Crystal	Symmetry	Method	Remark	Formation energy [eV per atom]
CdCrI₆Tl	P312	GGA-PBEsol	-	-0.7
Ba₂Cl₂O₂Zn	C2/m	PBEsol+D3(BJ)	doubtful: it includes the strain energy of another functional's geometry	-2.5